Simulation summary

Crystal & Symmetry & Functional & Result \\
\hline
BaAu2GeSe3S & P1 & r2SCAN+rVV10 & elastic modulus c11 81.5 GPa; elastic modulus c12 27.4 GPa; elastic modulus c13 28.5 GPa; elastic modulus c22 38.3 GPa; elastic modulus c23 28.0 GPa; elastic modulus c33 39.7 GPa \\
C12H18MoN6O3 & #148 & r2SCAN+rVV10 & average QTAIM charge of Mo 2.68 e; average QTAIM charge of C 0.53 e; average QTAIM charge of O -0.99 e; average QTAIM charge of N -1.34 e; average QTAIM charge of H 0.11 e \\